Simulation summary

According to r²SCAN, the palladium boride Pd7B3 (space group P63mc) has a lowest plasmon energy of 20.01 eV and an energy width ΔE of the hyperbolic window of 0.00 eV. At the r²SCAN level, intermetallic MgFe2Al10 (space group Cmcm) shows a ⟨q_Bader⟩(Fe) of -4.28 e and a ⟨q_Bader⟩(Al) of 0.69 e. At the r²SCAN+rVV10 level, the Mössbauer signal from 197Au nuclei in gold niobium telluride AuNb2Te4 (space group C2/m) shows a ΔEQ(Au) of -1.28 mm/s, a principal EFG component Vzz at the Au site of -11.5 ×10²¹ V/m² and a gold electric field gradient (EFG) asymmetry parameter of 0.55. According to r²SCAN+rVV10, monoclinic LaNbO4(110) deposited on trigonal SiO2(01-11) has a work of separation of 1.40 J m-2 and a dipole potential step across the interface of -1.96 eV. At the r²SCAN level, intermetallic CaLa3Ir (space group P-1) shows an absolute value of eQV_zz/h at the iridium nucleus of 568 MHz and a position of the highest-frequency peak in the iridium NQR spectrum of 285 MHz. According to r²SCAN+U, BaFe2(PO4)2 (space group P1) has a root-mean-square displacement of O along one axis at 0 K of 0.057 angstrom. At the r²SCAN + SOC level, the cadmium zinc telluride CdZn4Te5 (space group P3m1) shows an intrinsic S at 600 K of -616 uV/K and an intrinsic S at 900 K of -444 uV/K. At the r²SCAN level, intermetallic Y2AgAu (space group P4/mmm) shows a position of the highest-frequency peak in the gold NQR spectrum of 32.6 MHz. According to r²SCAN + SOC, the titanium chromium germanide Ti3Cr2Ge3 (space group P63/mcm) has a magnetic anisotropy energy density of -0.16 MJ/m³ and a magnetic anisotropy ΔE of -0.062 meV per magnetic atom. At the HSE06 level, electrons in the conduction band of bismuth tantalum oxide Bi7Ta3O18 (space group C2/m) shows an absolute Seebeck coefficient S(T = 600 K) at doping level N = 1e+18 cm⁻³ of -626 uV/K, an absolute Seebeck coefficient S(T = 600 K) at doping level N = 1e+19 cm⁻³ of -429 uV/K, an absolute Seebeck coefficient S(T = 600 K) at doping level N = 1e+20 cm⁻³ of -240 uV/K and an absolute Seebeck coefficient S(T = 600 K) at doping level N = 1e+21 cm⁻³ of -87 uV/K. At the HSE06 level, the magnesium chromium oxide Mg3Cr3O8 (space group R-3m) shows a maximum magnitude of the atomic-sphere moment μ(Cr) of 2.56 Bohr magnetons. At the r²SCAN+rVV10 with HSE06 band edges level, a Mo_V center in beta-vanadium pentoxide (Wyckoff 2e, x = 0.74, y = 0.25, z = 0.22, equilibrated with the competing phases the compound would decompose into) (remark: further charges may be stable) shows a defect formation energy at mid-gap of -0.84 eV. At the r²SCAN+U shifted to the HSE06 gap level, the barium zinc iron fluoride Ba2ZnFe2F14 (space group Pc) shows a theoretical absorption onset relative to the band gap of 0.01 eV, a direct absorption onset at α = 10 μm⁻¹ of 1.94 eV, a direct contribution to the absorption coefficient at 589 nm of 12 per μm and a η_max of an ideal 0.5 μm thick solar cell (direct transitions only) of 26.4 %. According to r²SCAN, the iridium platinum boride Ir3PtB3 (space group R-3) has a principal EFG component Vzz at the Ir site of 13.3 ×10²¹ V/m², an iridium electric field gradient (EFG) asymmetry parameter of 0.61, an absolute value of eQV_zz/h at the iridium nucleus of 263 MHz, a position of the highest-frequency peak in the iridium NQR spectrum of 140 MHz, a principal EFG component Vzz at the Pt site of 0.52 ×10²¹ V/m² and a platinum electric field gradient (EFG) asymmetry parameter of 0.00. At the r²SCAN + SOC level, intermetallic V2NiRh5 (space group I4/mmm) shows a magnetic anisotropy energy density of 0.15 MJ/m³ and a magnetic anisotropy ΔE of 0.095 meV per magnetic atom. At the r²SCAN level, Sr8CuAg2 (space group Cm) shows a principal EFG component Vzz at the Cu site of -1.68 ×10²¹ V/m², a copper electric field gradient (EFG) asymmetry parameter of 0.41, an absolute value of eQV_zz/h at the copper nucleus of 8.95 MHz, a position of the highest-frequency peak in the copper NQR spectrum of 4.60 MHz, a principal EFG component Vzz at the Ag site of -5.56 ×10²¹ V/m² and a silver electric field gradient (EFG) asymmetry parameter of 0.45.